ωB97X-D3(BJ) run on gaseous Al(NH2)3 finished: permanent dipole moment = 0.00 D
ωB97X-D3(BJ) run on gaseous Mo((CH3)3CN)2(N(CH3)2)Cl finished: permanent dipole moment = 4.26 D
rev-vdW-DF2 run on gaseous In2(C10H22N2O2)(iPr)4 (C10H22N2O2 has SMILES CC(C)(C)N([O-])CCN([O-])C(C)(C)C), of the crystal in space group P21/c, Z = 4 (primitive cell), hypothetical packing adopted from the Ga analogue finished: total dipole moment = 4.04 D, average In-O bond distance = 2.157 angstrom, average In-C bond distance = 2.217 angstrom, average In-N bond distance = 2.354 angstrom
ωB97X-D3(BJ) run on gaseous ScCp2Br finished: permanent dipole moment = 4.01 D